We ran r²SCAN on Mo5WSi2 [P-4m2] and found that its transverse elastic wave velocity in the polycrystal is 3.741 km s⁻¹ and its Debye temperature Θ_D from the average sound velocity is 507.3 K.